DFT results

Sn5S7 in P-3m1 was studied in r²SCAN+rVV10, where its formation energy equals -0.48 eV per atom.

Within DFT-PBEsol, Te2SeSO8 in Cm (-0.5% uniaxial strain along [010]) is found to have an energy relative to the unstrained cell of 0.330 meV/atom and a uniaxial stress, positive in tension of -1.163 GPa.

CuPbF6 in P-31c was studied in DFT-r2SCAN, where its density equals 5.892 g/cm³, its mean distance to the nearest neighbour equals 1.985 Å, its lattice constant a equals 5.094 Å, its lattice constant c equals 9.652 Å and its mean distance from the Pb site to its 6 nearest neighbours equals 2.107 Å.

Within mBEEF, CaPt2Au4 in I4/mmm is found to have a density of states within about 0.2 eV of the Fermi level of 0.402 states/eV per atom.

Rh2O3(II)-type indium(III) oxide (+1.2% shear, axes [001] and [010]) was studied in DFT (LDA) (remark: doubtful), where its hole mass (harmonic mean over directions) equals 2.003 m_e.

FeAl2 in Fddd was studied in DFT-r2SCAN, where its calculated band gap equals 0.37 eV.

KMn3O6 in C2/m was studied in PBEsol+DMFT, where its largest lasting moment of a d shell in the paramagnet equals 2.949 μB and its largest instantaneous moment of a d shell equals 3.150 μB.

BaPbAl4Se4Te4 in C222 was studied in SCAN, where its onset of strong absorption (10 per μm) equals 2.743 eV, its reflectance at 589 nm equals 25.97 %, its refractive index at 589 nm equals 3.078, its extinction coefficient at 589 nm equals 0.000, its refractive index at 193 nm equals 1.817 and its extinction coefficient at 193 nm equals 2.052.